formula, system, method, remark, height of the middle anion above the metals' mean at s = 4.24 Å [Å]
α-In2Se3-prototype monolayer GaInSSe2 (top to bottom Se-In-S-Ga-Se), "polar form with its fourfold metal at the bottom, uniform polarization reversal at fixed lattice, starting from fourfold metal below and sixfold above, s = path length over all atoms", r2SCAN+rVV10, not checked against measurements, -0.45